DFT results

crystal & symmetry & system & functional & remark & result \\
\hline
β-Ti3Au & Pm-3n, no. 223 & Hf_Ti, substitution level 1/24 & HISS & - & density of states within about 0.4 eV of the Fermi level 0.612 states/eV per atom \\
Sr2PtPd3Ga4 & P-4m2, no. 115 & - & rev-vdW-DF2 & - & density of states within about 0.4 eV of the Fermi level 0.512 states/eV per atom \\
Ca2IrAgC & P4/mmm, no. 123 & Pt_Ag, substitution level 1/6 & PBEsol & - & density of states within about 0.4 eV of the Fermi level 0.371 states/eV per atom \\
YScPd & Pnma, no. 62 & - & OFR2 & - & density of states within about 0.4 eV of the Fermi level 1.077 states/eV per atom \\
MgIrP & P-62m, no. 189 & As_P (next to 3 Ir and 6 Mg), 11.1% As doping & PBEsol & - & density of states within about 0.4 eV of the Fermi level 0.270 states/eV per atom \\
Pt2NiAgCu8 & P2/m, no. 10 & neutral Cu_Pt, 24-atom supercell & HSE06 & - & density of states within about 0.4 eV of the Fermi level 0.258 states/eV per atom \\
Ta2W2Se7Te & Pm & neutral Se interstitial, 24-atom cell & r2SCAN & - & density of states within about 0.4 eV of the Fermi level 0.327 states/eV per atom \\
Fe3GaSi2 & P6/mmm & - & PBEsol & - & density of states within about 0.4 eV of the Fermi level 0.617 states/eV per atom; spin polarisation near the Fermi level -51.94 %; shear modulus (Hill average) 104.2 GPa; Young's modulus (Hill average) 261.9 GPa; elastic constant C11 344.5 GPa; elastic constant C12 130.0 GPa \\
C15 TiCo2 & - & Ag_Ti, substitution level 1/16 & PBEsol & - & density of states within about 0.4 eV of the Fermi level 1.383 states/eV per atom \\
Sc4BiAsSe2 & P2/m, no. 10 & S_Se (site 2 of 2), substitution level 1/8 & HSE12 & - & density of states within about 0.4 eV of the Fermi level 0.308 states/eV per atom \\
MnTi3C2As2 & P3m1 & neutral Ti vacancy (site 2 of 3), 32-atom cell & PBEsol & - & density of states within about 0.4 eV of the Fermi level 0.458 states/eV per atom; spin polarisation near the Fermi level 1.04 %; net spin moment of the cell 5.853 μB; largest spin moment on one atom 1.538 μB \\
Y5Ge6 & Cmmm & - & HSE06 & - & density of states within about 0.4 eV of the Fermi level 0.355 states/eV per atom \\
Co2Ni & I41/amd, no. 141 & - & PBEsol & - & density of states within about 0.4 eV of the Fermi level 1.076 states/eV per atom; spin polarisation near the Fermi level -63.01 %; largest spin moment on one atom 1.680 μB \\
TaMo2Si4 & Amm2, no. 38 & - & rMS-RPBEl & - & density of states within about 0.4 eV of the Fermi level 0.281 states/eV per atom \\
rocksalt TaC & - & Al_Ta, substitution level 1/16 & vdW-DF2 & - & density of states within about 0.4 eV of the Fermi level 0.349 states/eV per atom \\
ordered Zr0.5Ti0.5TaSi4 & Amm2, no. 38 & neutral V_Ta, 36-atom supercell & HSE06 & - & density of states within about 0.4 eV of the Fermi level 0.249 states/eV per atom \\
CuZnBi & F-43m, no. 216 & Te_Bi, 12.5% Te doping & PBEsol & - & density of states within about 0.4 eV of the Fermi level 0.317 states/eV per atom \\
EuMg2SiGe & Cmcm & - & PBEsol & - & density of states within about 0.4 eV of the Fermi level 1.296 states/eV per atom; spin polarisation near the Fermi level 71.56 %; largest spin moment on one atom 6.551 μB; energy of mixing from EuMg2Ge2 and EuMg2Si2 in the I4/mmm structure 2.385 meV/atom \\
MAX-phase Ta2GaC & - & Pd_Ta, substitution level 1/16 & PBEsol & - & density of states within about 0.4 eV of the Fermi level 0.376 states/eV per atom \\
RhCu2Al4 & Cmmm, no. 65 & neutral Cu_Rh, 42-atom supercell & M06-SX & - & density of states within about 0.4 eV of the Fermi level 0.158 states/eV per atom \\
TaRhSi & Pnma, no. 62 & Ag_Rh, 25% Ag doping & PBEsol & - & density of states within about 0.4 eV of the Fermi level 0.455 states/eV per atom \\
Hf2ZrAuN & P4/mmm, no. 123 & - & HSE06 & - & density of states within about 0.4 eV of the Fermi level 0.416 states/eV per atom; shear modulus (Hill average) 100.1 GPa; Young's modulus (Hill average) 253.5 GPa; energy of mixing from Hf3AuN and Zr3AuN in the Pm-3m structure -2.473 meV/atom; Poisson's ratio (Hill average) 0.266; longitudinal speed of sound in a polycrystal 4.953 km/s \\
BaCaIrGa & R3m & - & r2SCAN+SOC & - & density of states within about 0.4 eV of the Fermi level 0.775 states/eV per atom \\
LaPd2Al4Si & P4/nmm & - & HISS & - & density of states within about 0.4 eV of the Fermi level 0.269 states/eV per atom \\
W8Mo & I4/mmm, no. 139 & - & r2SCAN & - & density of states within about 0.4 eV of the Fermi level 0.473 states/eV per atom \\
Sc5Si2Te & Fmmm, no. 69 & neutral Si_Te, 32-atom supercell & LDA & - & density of states within about 0.4 eV of the Fermi level 1.250 states/eV per atom \\
Hf3Mn2Ir & P4/mmm, no. 123 & Mo_Hf (next to 6 Hf and 8 Mn), 8.33% Mo doping & SCAN+rVV10 & - & density of states within about 0.4 eV of the Fermi level 0.528 states/eV per atom; net spin moment of the cell 0.000 μB; largest spin moment on one atom 0.000 μB \\
ordered Mg0.2Zn0.8 & C2/m, no. 12 & In_Zn (site 1 of 2), substitution level 1/24 & r2SCAN-L & doubtful & density of states within about 0.4 eV of the Fermi level 0.302 states/eV per atom \\
Y2Sc2In2O & I4/mmm, no. 139 & W_Sc, 25% W doping & SCAN & doubtful: the average over energy may be far from the value at the Fermi level itself, and can even change the other way & density of states within about 0.4 eV of the Fermi level 0.540 states/eV per atom \\
YNi4Al & Cmmm, no. 65 & neutral Al_Y, 36-atom supercell & HSE06 & - & density of states within about 0.4 eV of the Fermi level 0.390 states/eV per atom \\
Zr2Si & I4/mcm, no. 140 & Y_Zr, 25% Y doping & MS-PBEl & - & density of states within about 0.4 eV of the Fermi level 0.891 states/eV per atom \\
Ta6Ga5 & P63/mmc & - & PBEsol & - & density of states within about 0.4 eV of the Fermi level 0.439 states/eV per atom \\